Calculated properties

Crystal  Space group  Method  Result
orthorhombic Au1 Ga2 Sn1 Sr1  Imm2  r2SCAN  states at the Fermi level 0.30 per eV per atom
cubic Li1 Mg1 Pd1 Sn1  F-43m  r2SCAN  energy of formation -0.60 eV/atom